amorphous indium tin zinc oxide (In:Sn:Zn = 3:1:2 in atomic ratio) with interstitial hydrogen (averaged over samples, Fermi level at E_C, chemical potential from ½H2) was studied in DFT (r2SCAN) (remark: a learned potential made the glass; not checked against measurements), where its formation energy E^f[X^q] of the lowest-energy site, q = +1 equals -1.47 eV and its formation energy of the charge -1 defect at its most stable site, with only hydrides counted in the -1 state equals 1.22 eV.
H at an interstitial site in amorphous In-Mg oxide (In:Mg = 5:1 at. ratio) (145-atom supercell, sample 4, E_F at the CBM, referenced to ½H2) was studied in DD-PBE0 (remark: a learned potential made the glass; not checked against measurements; includes a lasting rearrangement of the glass), where its ΔE_f of OH adjacent to two trapped electrons at its lowest-energy site (q = -1) equals 0.07 eV.
H at an interstitial site in amorphous In-Ti oxide (In:Ti = 5:1 at. ratio) (155-atom supercell, sample 4, E_F at the CBM, referenced to ½H2) was studied in HISS (remark: a learned potential made the glass; not checked against measurements; includes a lasting rearrangement of the glass), where its ΔE_f of OH adjacent to two trapped electrons at its lowest-energy site (q = -1) equals 0.21 eV.
Within DD-PBE0, amorphous indium tin zinc oxide (In:Sn:Zn = 1:1:1 in atomic ratio) with interstitial hydrogen (150-atom supercell, sample 1, E_F at the CBM, referenced to ½H2) (remark: a learned potential made the glass; not checked against measurements) is found to have a formation energy E^f[X^q] of the lowest-energy site, q = +1 of -1.36 eV and a formation energy of the charge -1 defect at its most stable site, with only hydrides counted in the -1 state of 0.77 eV.